DFT results

Within DFT-r2SCAN, the 10 O atoms (those within 4 Å of the defect) at an O vacancy (charge 0; the missing O was bonded to 1 In, 1 Ga and 2 Zn; nearest metals Ga at 1.8 Å, In at 2.3 Å, Zn at 2.5 Å, Zn at 2.5 Å and Zn at 3.2 Å) in amorphous InGaZnO4 (remark: not checked against measurements; a learned potential made the glass) is found to have a mean initial-state O 1s binding-energy shift (relative to the same atoms without the defect) of 0.07 eV.